r2SCAN run on KCrOsO6 (P312, no. 149) finished: cohesive energy including spin-orbit coupling = 4.83 eV/atom
r2SCAN+rVV10 run on WF6 (tungsten(VI) fluoride) (Pnma, no. 62) finished: cohesive energy including spin-orbit coupling = 4.81 eV/atom
r2SCAN run on RhTaO4 (P2/c, no. 13) finished: cohesive energy including spin-orbit coupling = 6.18 eV/atom
r2SCAN+rVV10 run on Ta2O5 (ditantalum pentoxide) (C2/m, no. 12) finished: cohesive energy including spin-orbit coupling = 7.38 eV/atom; vs observed: Ta2O5 (phase not stated): cohesive energy = 7.16 eV per atom (atomization enthalpy at 298 K, from measured heats, thermochemical cycle)
r2SCAN run on Na6WO6 (R-3, no. 148) finished: cohesive energy including spin-orbit coupling = 4.37 eV/atom
r2SCAN run on ScTa(PO4)2(SO4) (Cc, no. 9) finished: cohesive energy including spin-orbit coupling = 5.83 eV/atom
r2SCAN run on HfOS (hafnium oxysulfide) (P213, no. 198) finished: cohesive energy including spin-orbit coupling = 6.73 eV/atom
r2SCAN run on K2PtH4 (P42/mnm, no. 136) finished: cohesive energy including spin-orbit coupling = 2.80 eV/atom
r2SCAN run on Sc2CrHfS6 (R3, no. 146) finished: cohesive energy including spin-orbit coupling = 5.27 eV/atom
r2SCAN run on KTaSiO5 (C2/c, no. 15) finished: cohesive energy including spin-orbit coupling = 6.33 eV/atom
r2SCAN run on LaWN3 (lanthanum tungsten nitride) (Ama2, no. 40) finished: cohesive energy including spin-orbit coupling = 6.34 eV/atom
r2SCAN+rVV10 run on PtC6N4H12Cl2 (P-1, no. 2) finished: cohesive energy including spin-orbit coupling = 4.19 eV/atom
r2SCAN run on TiTa2Rh3 (Cmmm, no. 65) finished: cohesive energy including spin-orbit coupling = 6.50 eV/atom
r2SCAN run on KPt2F11 (Ibam, no. 72) finished: cohesive energy including spin-orbit coupling = 3.18 eV/atom
r2SCAN run on Na2PtH6 (Fm-3m, no. 225) finished: cohesive energy including spin-orbit coupling = 2.81 eV/atom
r2SCAN run on Na3Ir(NO2)6 (sodium hexanitritoiridate(III)) (R-3m, no. 166) finished: cohesive energy including spin-orbit coupling = 4.05 eV/atom